DFT (r2SCAN) predicts that Cs3ZnSn4 [Pmmn] has a per-atom electron population of the occupied Sn(5p) states of 3.0 and a band center ε_5p − E_F of occupied Sn states of -2.49 eV.
DFT (r2SCAN) predicts that Fe3PdP4 [Pm, monoclinic] has a per-atom electron population of the occupied Fe(3d) states of 7.1, a band center ε_3d − E_F of occupied Fe states of -2.27 eV, a per-atom electron population of the occupied Pd(4d) states of 9.0, a band center ε_4d − E_F of occupied Pd states of -4.80 eV, a per-atom electron population of the occupied P(3p) states of 3.5 and a band center ε_3p − E_F of occupied P states of -5.20 eV.
DFT (r2SCAN) gives Ba2Au6SiBi [R-3m, rhombohedral] a per-atom electron population of the occupied Ba(5p) states of 6.0, a band center ε_5p − E_F of occupied Ba states of -14.29 eV, a per-atom electron population of the occupied Au(5d) states of 9.7, a band center ε_5d − E_F of occupied Au states of -4.75 eV, a per-atom electron population of the occupied Si(3p) states of 3.3 and a band center ε_3p − E_F of occupied Si states of -4.39 eV.
DFT (r2SCAN) predicts that KNa2LiH4 [Cmcm] has a per-atom electron population of the occupied K(3p) states of 6.0, an occupied K 3p band center relative to the valence band maximum of -13.11 eV, a per-atom electron population of the occupied H(1s) states of 1.6 and an occupied H 1s band center relative to the valence band maximum of -0.99 eV.
r2SCAN+rVV10 predicts that TlPuBr4 [C2/m, monoclinic] has a per-atom electron population of the occupied Br(4p) states of 5.3 and an occupied Br 4p band center relative to the valence band maximum of -2.67 eV.
r2SCAN+U gives BaSr3Mo4O12 [P4/nmm, tetragonal] a per-atom electron population of the occupied Ba(5p) states of 5.9, an occupied Ba 5p band center relative to the valence band maximum of -12.66 eV, a per-atom electron population of the occupied Mo(4d) states of 3.8, an occupied Mo 4d band center relative to the valence band maximum of -4.47 eV, a per-atom electron population of the occupied O(2p) states of 5.1 and an occupied O 2p band center relative to the valence band maximum of -4.47 eV.
DFT (r2SCAN) predicts that SrRu2IrGa4 [R-3m, rhombohedral] has a per-atom electron population of the occupied Ga(4p) states of 2.2 and a band center ε_4p − E_F of occupied Ga states of -3.36 eV.
DFT (r2SCAN) predicts that Cs2ZnSn [Cmcm, orthorhombic] has a per-atom electron population of the occupied Cs(5p) states of 6.0, an occupied Cs 5p band center relative to the valence band maximum of -10.26 eV, a per-atom electron population of the occupied Zn(3d) states of 10, an occupied Zn 3d band center relative to the valence band maximum of -7.11 eV, a per-atom electron population of the occupied Sn(5s) states of 1.7 and an occupied Sn 5s band center relative to the valence band maximum of -6.45 eV.
DFT (r2SCAN) predicts that Ca2PtCu3Ga4 [P-4m2] has a per-atom electron population of the occupied Pt(5d) states of 9.0, a band center ε_5d − E_F of occupied Pt states of -3.67 eV, a per-atom electron population of the occupied Cu(3d) states of 9.7, a band center ε_3d − E_F of occupied Cu states of -3.33 eV, a per-atom electron population of the occupied Ga(4s) states of 1.4 and a band center ε_4s − E_F of occupied Ga states of -6.47 eV.
DFT (r2SCAN) predicts that La3YNi2 [C2/m, monoclinic] has a per-atom electron population of the occupied Ni(3d) states of 8.8 and a band center ε_3d − E_F of occupied Ni states of -2.05 eV.
r2SCAN+rVV10 predicts that Hg2CdGeF6 [C2/m, monoclinic] has a per-atom electron population of the occupied Hg(5d) states of 10, an occupied Hg 5d band center relative to the valence band maximum of -4.53 eV, a per-atom electron population of the occupied Cd(4d) states of 10, an occupied Cd 4d band center relative to the valence band maximum of -7.34 eV, a per-atom electron population of the occupied Ge(4s) states of 0.5 and an occupied Ge 4s band center relative to the valence band maximum of -9.28 eV.
r2SCAN+U gives CaMnO3 [P6322, hexagonal] a per-atom electron population of the occupied Mn(3d) states of 4.8, an occupied Mn 3d band center relative to the valence band maximum of -3.52 eV, a per-atom electron population of the occupied O(2p) states of 5.1 and an occupied O 2p band center relative to the valence band maximum of -2.14 eV.
r2SCAN+U predicts that SrNpHfO6 [P-31c, trigonal] has a per-atom electron population of the occupied O(2p) states of 4.7 and an occupied O 2p band center relative to the valence band maximum of -2.12 eV.
r2SCAN+rVV10 predicts that K2NaIBr6 [P-1] has a per-atom electron population of the occupied K(3p) states of 6.0, an occupied K 3p band center relative to the valence band maximum of -12.35 eV, a per-atom electron population of the occupied I(5p) states of 4.2, a per-atom electron population of the occupied Br(4p) states of 5.5 and an occupied Br 4p band center relative to the valence band maximum of -1.43 eV.
DFT (r2SCAN) gives Nb4Ru5Zn [P4/mmm] a per-atom electron population of the occupied Nb(4d) states of 4.0, a band center ε_4d − E_F of occupied Nb states of -3.55 eV, a per-atom electron population of the occupied Ru(4d) states of 7.3, a band center ε_4d − E_F of occupied Ru states of -3.29 eV, a per-atom electron population of the occupied Zn(3d) states of 10 and a band center ε_3d − E_F of occupied Zn states of -7.43 eV.
r2SCAN+rVV10 gives Ba8As5Br [I-4] a per-atom electron population of the occupied Br(4p) states of 5.8 and an occupied Br 4p band center relative to the valence band maximum of -4.83 eV.
DFT (r2SCAN) predicts that hcp Cd [P63/mmc] has a per-atom electron population of the occupied Cd(4d) states of 10 and a band center ε_4d − E_F of occupied Cd states of -9.46 eV.
r2SCAN+rVV10 gives Cs3RbAu2P2 [Pm] a per-atom electron population of the occupied Cs(5p) states of 6.0, an occupied Cs 5p band center relative to the valence band maximum of -10.04 eV, a per-atom electron population of the occupied Rb(4p) states of 6.0, an occupied Rb 4p band center relative to the valence band maximum of -12.78 eV, a per-atom electron population of the occupied Au(5d) states of 9.7 and an occupied Au 5d band center relative to the valence band maximum of -4.15 eV.
DFT (r2SCAN) gives AlB2-type ThAl2 a per-atom electron population of the occupied Th(6d) states of 3.0, a band center ε_6d − E_F of occupied Th states of -1.95 eV, a per-atom electron population of the occupied Th(5f) states of 0.3, a band center ε_5f − E_F of occupied Th states of -1.58 eV, a per-atom electron population of the occupied Al(3p) states of 2.2 and a band center ε_3p − E_F of occupied Al states of -2.48 eV.
DFT (r2SCAN) gives SrPdCuSb2 [I-4m2, tetragonal] a per-atom electron population of the occupied Sb(5p) states of 3.9 and a band center ε_5p − E_F of occupied Sb states of -3.49 eV.
DFT (r2SCAN) gives MgAg2ZnGa [P3m1, trigonal] a per-atom electron population of the occupied Ga(4p) states of 3.0 and a band center ε_4p − E_F of occupied Ga states of -2.70 eV.
DFT (r2SCAN) predicts that SrCaNi4Ge2 [P-6m2, hexagonal] has a per-atom electron population of the occupied Ni(3d) states of 9.0, a band center ε_3d − E_F of occupied Ni states of -1.88 eV, a per-atom electron population of the occupied Ge(4s) states of 1.5, a band center ε_4s − E_F of occupied Ge states of -9.46 eV, a per-atom electron population of the occupied Ge(4p) states of 3.6 and a band center ε_4p − E_F of occupied Ge states of -3.51 eV.
DFT (r2SCAN) gives Hf4ZnP [I422, tetragonal] a per-atom electron population of the occupied Hf(5d) states of 3.2, a band center ε_5d − E_F of occupied Hf states of -1.61 eV, a per-atom electron population of the occupied Zn(3d) states of 9.9, a band center ε_3d − E_F of occupied Zn states of -7.36 eV, a per-atom electron population of the occupied P(3p) states of 3.8 and a band center ε_3p − E_F of occupied P states of -4.21 eV.
r2SCAN+rVV10 predicts that NH4BC4N4 [I41/a, tetragonal] has a per-atom electron population of the occupied C(2p) states of 2.5, an occupied C 2p band center relative to the valence band maximum of -1.90 eV, a per-atom electron population of the occupied H(1s) states of 0.5, an occupied H 1s band center relative to the valence band maximum of -5.44 eV, a per-atom electron population of the occupied B(2p) states of 2.3 and an occupied B 2p band center relative to the valence band maximum of -4.55 eV.
DFT (r2SCAN) predicts that Sc2Co2Si [Immm, orthorhombic] has a per-atom electron population of the occupied Sc(3d) states of 1.9, a band center ε_3d − E_F of occupied Sc states of -1.97 eV, a per-atom electron population of the occupied Co(3d) states of 7.9, a band center ε_3d − E_F of occupied Co states of -2.04 eV, a per-atom electron population of the occupied Si(3p) states of 3.3 and a band center ε_3p − E_F of occupied Si states of -3.41 eV.
r2SCAN+rVV10 gives C9H9ClCuN5 [P-1, triclinic] a per-atom electron population of the occupied H(1s) states of 0.7, an occupied H 1s band center relative to the valence band maximum of -6.11 eV, a per-atom electron population of the occupied Cl(3p) states of 5.7 and an occupied Cl 3p band center relative to the valence band maximum of -1.69 eV.
DFT (r2SCAN) gives pyrochlore Cu2Hg2SF6 a per-atom electron population of the occupied F(2p) states of 5.7 and a band center ε_2p − E_F of occupied F states of -4.69 eV.
r2SCAN+rVV10 gives AgAu2SnTe4 [I-42m, tetragonal] a per-atom electron population of the occupied Ag(4d) states of 9.8, a band center ε_4d − E_F of occupied Ag states of -4.25 eV, a per-atom electron population of the occupied Au(5d) states of 9.7, a band center ε_5d − E_F of occupied Au states of -4.07 eV, a per-atom electron population of the occupied Sn(5s) states of 1.5 and a band center ε_5s − E_F of occupied Sn states of -7.95 eV.
DFT (r2SCAN) gives Mg5Rh6As [Immm] a per-atom electron population of the occupied Rh(4d) states of 8.7, a band center ε_4d − E_F of occupied Rh states of -2.15 eV, a per-atom electron population of the occupied As(4s) states of 1.6, a band center ε_4s − E_F of occupied As states of -12.39 eV, a per-atom electron population of the occupied As(4p) states of 3.5 and a band center ε_4p − E_F of occupied As states of -5.06 eV.
r2SCAN+rVV10 predicts that CuSbTe [Pnma, orthorhombic] has a per-atom electron population of the occupied Cu(3d) states of 9.8, a band center ε_3d − E_F of occupied Cu states of -3.10 eV, a per-atom electron population of the occupied Sb(5s) states of 1.8, a band center ε_5s − E_F of occupied Sb states of -10.12 eV, a per-atom electron population of the occupied Sb(5p) states of 3.2 and a band center ε_5p − E_F of occupied Sb states of -4.02 eV.
DFT (r2SCAN) predicts that Ti4Co8Ga3Ge [R-3m, rhombohedral] has a per-atom electron population of the occupied Ti(3d) states of 3.0, a band center ε_3d − E_F of occupied Ti states of -2.50 eV, a per-atom electron population of the occupied Co(3d) states of 7.9, a band center ε_3d − E_F of occupied Co states of -2.24 eV, a per-atom electron population of the occupied Ga(4s) states of 1.2 and a band center ε_4s − E_F of occupied Ga states of -7.76 eV.
r2SCAN+U predicts that Li4FeO4 [P-1, triclinic] has a per-atom electron population of the occupied Fe(3d) states of 5.7, an occupied Fe 3d band center relative to the valence band maximum of -5.09 eV, a per-atom electron population of the occupied O(2p) states of 5.2 and an occupied O 2p band center relative to the valence band maximum of -2.44 eV.